O elimination from adsorbed MoO₂(acac)2, giving MoO(acac)2* and O*, on Mo(110) at an Zn precoverage of 14.3 nm⁻², 1.75 nm² cell, acac: acetylacetonate
functional: rev-vdW-DF2
Mo–O distance in the transition state, breaking bond: 2.74 angstrom
rigid-slab imaginary frequency at the first-order saddle point, given as a positive number: 40 1/cm
net adsorbate charge at the transition state from Bader analysis: -1.60 e
zero-point energy correction to the forward activation energy: -0.02 eV